DFT results

When Ac3CoO6 (Cmc21) is calculated with r²SCAN (remark: without LO-TO splitting), the highest optical phonon frequency at Γ is 611 cm-1.